Within DFT-HSE06, interstitial Zn (Znᵢ) in beta-Si₃N₄ (zero net charge) (remark: rough, as an atom is too loosely held to be harmonic) is found to have a stretching force constant between Zn and N (the 3 nearest N) of 1.0 eV/Å² and a stretching force constant between Zn and Si (the 3 nearest Si) of 2.6 eV/Å².